Simulation summary

| Formula | Case | Method | Remark | Segregation energy from a substitutional site in bulk Mo (negative if bound) (most stable site) [eV] |
|---|---|---|---|---|
| W at the bcc Mo Σ13 (431)[-111] symmetric tilt boundary | area per solute atom of 1.01 nm² | DFT (PBEsol) | the same calculation in r2SCAN missed its lab check | 0.02 |